Simulation summary

crystal  space group  system  functional  result
PdCo  R-3m, rhombohedral  2/2 SL  GGA-PBE  mass per unit volume 10.31 g/cm³; mean NN distance 2.538 Å; a 2.681 Å; lattice constant c 25.68 Å; mean bond length at the Pd site for 12-fold coordination 2.714 Å; mean bond length at the Co site for 12-fold coordination 2.610 Å
HgZnCd₂S₂Se₂  R3m, rhombohedral  2/2 SL  GGA-PBE  mass per unit volume 5.568 g/cm³; mean NN distance 2.526 Å; a 4.214 Å; lattice constant c 82.96 Å; mean bond length at the Hg site for 4-fold coordination 2.642 Å; mean bond length at the Zn site for 4-fold coordination 2.499 Å